According to DFT (PBEsol), Ti2RuNi2Ga5 (space group P4/mmm, #123) has a second-order elastic constant C33 of 201.3 GPa, a second-order elastic constant C44 of 103.4 GPa, a Poisson's ratio (Hill) of 0.303, a polycrystalline P-wave velocity of 5.496 km s⁻¹, an aggregate shear-wave velocity VS of 2.924 km s⁻¹ and a θD^el of 407.8 K. According to rVV10, lutetium oxide iodide (space group P4/nmm, #129) has a second-order elastic constant C33 of 39.05 GPa, a second-order elastic constant C44 of 11.44 GPa and a Poisson's ratio (Hill) of 0.251. At the DFT-LDA level, RbPbBi (space group P63mc, #186) shows a second-order elastic constant C33 of 31.96 GPa, a second-order elastic constant C44 of 15.71 GPa, a Poisson's ratio (Hill) of 0.290, a polycrystalline P-wave velocity of 2.389 km s⁻¹, an aggregate shear-wave velocity VS of 1.298 km s⁻¹ and a θD^el of 126.6 K. At the DFT (PBEsol) level, CoNi2Al3 (space group P4/mmm, #123) shows a second-order elastic constant C33 of 227.6 GPa, a second-order elastic constant C44 of 136.2 GPa, a Poisson's ratio (Hill) of 0.288, a polycrystalline P-wave velocity of 6.952 km s⁻¹, an aggregate shear-wave velocity VS of 3.793 km s⁻¹ and a θD^el of 556.7 K. At the r2SCAN meta-GGA level, Ti6Ge2Ta (space group P-62m, #189) shows a second-order elastic constant C33 of 137.5 GPa, a second-order elastic constant C44 of 80.22 GPa, a Poisson's ratio (Hill) of 0.301, a polycrystalline P-wave velocity of 5.520 km s⁻¹, an aggregate shear-wave velocity VS of 2.943 km s⁻¹ and a θD^el of 380.6 K. At the HSE06 hybrid DFT level, LuCu3P2 (space group P-3m1, #164) shows a second-order elastic constant C33 of 158.8 GPa, a second-order elastic constant C44 of 40.19 GPa, a Poisson's ratio (Hill) of 0.344, a polycrystalline P-wave velocity of 4.572 km s⁻¹, an aggregate shear-wave velocity VS of 2.227 km s⁻¹ and a θD^el of 303.7 K. At the DFT (PBEsol) level, Sc4Pd3 (space group R-3m, #166) shows a second-order elastic constant C33 of 136.4 GPa, a second-order elastic constant C44 of 42.80 GPa, a Poisson's ratio (Hill) of 0.343, a polycrystalline P-wave velocity of 4.859 km s⁻¹, an aggregate shear-wave velocity VS of 2.377 km s⁻¹ and a θD^el of 296.8 K. According to HSE06 hybrid DFT, Nb4CrCuB4 (space group P4/m, #83) has a second-order elastic constant C33 of 479.8 GPa, a second-order elastic constant C44 of 235.8 GPa, a Poisson's ratio (Hill) of 0.212, a polycrystalline P-wave velocity of 8.174 km s⁻¹, an aggregate shear-wave velocity VS of 4.944 km s⁻¹ and a θD^el of 724.6 K.